Compound	Space group	Case	Theory	Remark	EA [eV]
HoBi₂O₄Cl	P4/mmm	(102) slab, outermost layer O, subsurface O and Bi, from the bulk band edges	hybrid DFT (HSE06)	4f levels left out	4.0